Ba₂WAlO₆ [Fm-3m, cubic] / PBEsol / density of electronic states g(E) within roughly 0.4 eV on either side of the Fermi level: 0.437 states/eV per atom
SrCu₂O₃ [Pmmn, orthorhombic] / PBEsol / density of electronic states g(E) within roughly 0.4 eV on either side of the Fermi level: 0.301 states/eV per atom
Co₄Ni₆CuAg [I4/mmm, tetragonal] / r2SCAN / density of electronic states g(E) within roughly 0.4 eV on either side of the Fermi level: 0.845 states/eV per atom / spin polarization near the Fermi level: -68.69 % / Γ-point frequency of the computational cell's topmost phonon branch: 279.6 1/cm / maximum site-projected spin moment: 2.004 μ_B / formation energy referenced to the P4/mmm phases of Co₂Ni₃Cu and Co₂Ni₃Ag: 5.994 meV atom⁻¹
TaOsFeZn [Imm2] / PBEsol / density of electronic states g(E) within roughly 0.4 eV on either side of the Fermi level: 0.841 states/eV per atom / spin polarization near the Fermi level: -45.53 % / Γ-point frequency of the computational cell's topmost phonon branch: 239.2 1/cm / maximum site-projected spin moment: 0.773 μ_B
MnFe₃Al₂ [Cmmm, orthorhombic] / rMS-RPBEl / density of electronic states g(E) within roughly 0.4 eV on either side of the Fermi level: 0.984 states/eV per atom / spin polarization near the Fermi level: 50.71 % / maximum site-projected spin moment: 2.541 μ_B
CuTi₂Sb₃ [P-4m2, tetragonal] / SG4 / density of electronic states g(E) within roughly 0.4 eV on either side of the Fermi level: 0.731 states/eV per atom
V5Cr3 [R32] / vdW-DF3-opt2 / density of electronic states g(E) within roughly 0.4 eV on either side of the Fermi level: 1.210 states/eV per atom / mixing energy relative to Cr and V in the Pm-3n structure: -4.679 meV atom⁻¹
HfTi₂C₂ [Immm, orthorhombic] / r²SCAN+SOC / density of electronic states g(E) within roughly 0.4 eV on either side of the Fermi level: 0.475 states/eV per atom
Mg2La2Ag2SiGe3 [C2] / HISS+SOC / density of electronic states g(E) within roughly 0.4 eV on either side of the Fermi level: 0.338 states/eV per atom / formation energy referenced to the I-4m2 phases of MgLaAgSi₂ and MgLaAgGe₂: 1.461 meV atom⁻¹
TiRh₃ [R-3m, rhombohedral] / r2SCAN / density of electronic states g(E) within roughly 0.4 eV on either side of the Fermi level: 0.842 states/eV per atom
LiCa₂Mg₃Au₆ [Cmmm, orthorhombic] / LDA / density of electronic states g(E) within roughly 0.4 eV on either side of the Fermi level: 0.345 states/eV per atom
Nb3VSe10 [P1] / PBEsol / density of electronic states g(E) within roughly 0.4 eV on either side of the Fermi level: 0.529 states/eV per atom / formation energy referenced to the C2/c phases of Nb₂Se₅ and V₂Se₅: 6.777 meV atom⁻¹
L10 PdCu / WC (remark: doubtful) / density of electronic states g(E) within roughly 0.4 eV on either side of the Fermi level: 1.129 states/eV per atom
Rh₃Mg₂In [P-3m1, trigonal] / PBEsol / density of electronic states g(E) within roughly 0.4 eV on either side of the Fermi level: 0.528 states/eV per atom / Voigt–Reuss–Hill shear modulus: 74.65 GPa / E_VRH: 191.6 GPa / Γ-point frequency of the computational cell's topmost phonon branch: 305.2 1/cm / formation energy referenced to the Pm-3m phases of RhIn and RhMg: -81.42 meV atom⁻¹ / ν_VRH: 0.283
Ti₂Mg [C2/m, monoclinic] / PBEsol (remark: doubtful: the average over energy may be far from the value at the Fermi level itself, and can even change the other way) / density of electronic states g(E) within roughly 0.4 eV on either side of the Fermi level: 0.753 states/eV per atom
Hf₃NbPd₈ [Immm, orthorhombic] / HSE06 / density of electronic states g(E) within roughly 0.4 eV on either side of the Fermi level: 0.386 states/eV per atom
Mo2Al [P-3m1] / r2SCAN / density of electronic states g(E) within roughly 0.4 eV on either side of the Fermi level: 0.473 states/eV per atom / Γ-point frequency of the computational cell's topmost phonon branch: 371.8 1/cm
YMnFeSi₂ [I-4m2, tetragonal] / optB86b-vdW+U / density of electronic states g(E) within roughly 0.4 eV on either side of the Fermi level: 0.664 states/eV per atom / spin polarization near the Fermi level: -29.85 % / maximum site-projected spin moment: 2.081 μ_B
Ta₁₀ZrV [C2/m, monoclinic] / HSE06 / density of electronic states g(E) within roughly 0.4 eV on either side of the Fermi level: 1.166 states/eV per atom / Γ-point frequency of the computational cell's topmost phonon branch: 200.4 1/cm
CGe2Pb5 [I-42m] / PBEsol+D3(BJ) / density of electronic states g(E) within roughly 0.4 eV on either side of the Fermi level: 0.284 states/eV per atom
Y₂MnRu₃Si₄ [C222, orthorhombic] / r²SCAN+rVV10 / density of electronic states g(E) within roughly 0.4 eV on either side of the Fermi level: 0.491 states/eV per atom / spin polarization near the Fermi level: -9.06 % / maximum site-projected spin moment: 3.053 μ_B / formation energy referenced to the I4/mmm phases of YMn₂Si₂ and YRu₂Si₂: 9.512 meV atom⁻¹
SrMgCdInSn [C2] / rMS-RPBEl / density of electronic states g(E) within roughly 0.4 eV on either side of the Fermi level: 0.272 states/eV per atom / formation energy referenced to the I4mm phases of SrMg₂InSn and SrCd₂InSn: -14.17 meV atom⁻¹
SnGe₂ [C2/m, monoclinic] / r2SCAN / density of electronic states g(E) within roughly 0.4 eV on either side of the Fermi level: 0.069 states/eV per atom
Ca₂Pt₃Cu [R-3m, rhombohedral] / vdW-DF3-opt2 / density of electronic states g(E) within roughly 0.4 eV on either side of the Fermi level: 0.492 states/eV per atom
Mg₂CdNd [Fm-3m, cubic] / PBEsol / density of electronic states g(E) within roughly 0.4 eV on either side of the Fermi level: 1.838 states/eV per atom / spin polarization near the Fermi level: 79.15 % / maximum site-projected spin moment: 3.419 μ_B / formation energy referenced to the Fm-3m phases of Mg₃Nd and Cd₃Nd: 2.225 meV atom⁻¹
LaMnCoGe2 [I-4m2] / r²SCAN+rVV10 / density of electronic states g(E) within roughly 0.4 eV on either side of the Fermi level: 0.629 states/eV per atom / spin polarization near the Fermi level: -25.96 % / maximum site-projected spin moment: 3.688 μ_B
δ′-NbN [P63/mmc] / BEEF-vdW / density of electronic states g(E) within roughly 0.4 eV on either side of the Fermi level: 0.223 states/eV per atom
Li2La4Pd3Pt3 [I4/mmm] / r²SCAN+SOC / density of electronic states g(E) within roughly 0.4 eV on either side of the Fermi level: 0.383 states/eV per atom
Zr₂Pt₂S₂Te₃Se₃ [Cm, monoclinic] / MS-PBEl / density of electronic states g(E) within roughly 0.4 eV on either side of the Fermi level: 0.205 states/eV per atom
Y₆Zn₃AlGa₂ [Immm, orthorhombic], uniaxially strained by +1.2% along [001] / r2SCAN / density of electronic states g(E) within roughly 0.4 eV on either side of the Fermi level: 0.563 states/eV per atom / elastic strain energy: 1.123 meV atom⁻¹ / uniaxial stress σ (positive in tension): 1.324 GPa
Sc4Cu3Ag [Im-3m] / WC / density of electronic states g(E) within roughly 0.4 eV on either side of the Fermi level: 0.872 states/eV per atom
CuAu₃Sb₈ [C2/m, monoclinic] / PBEsol / density of electronic states g(E) within roughly 0.4 eV on either side of the Fermi level: 0.417 states/eV per atom / Voigt–Reuss–Hill shear modulus: 20.76 GPa / E_VRH: 57.40 GPa / Γ-point frequency of the computational cell's topmost phonon branch: 185.7 1/cm / formation energy referenced to the Pnnm phases of CuSb₂ and AuSb₂: -2.279 meV atom⁻¹ / ν_VRH: 0.383